{"compound": "(010)-oriented As3Ga5PSb surface", "space_group": "Cm, #8", "system": "4.0 Å film", "method": "HISS+SOC", "remark": "doubtful: it includes the strain energy of another functional's geometry", "surface energy per unit area [J/m2]": 0.56}
{"compound": "(010)-oriented NiSbSn surface", "space_group": "Pmn21, #31", "system": "10.9 Å film", "method": "PBEsol+DMFT", "long-time d-shell moment in the paramagnet (maximum over sites) [μB]": 0.070, "maximum equal-time d-shell moment [μB]": 0.969, "quasiparticle mass enhancement factor m*/m_b": 1.106}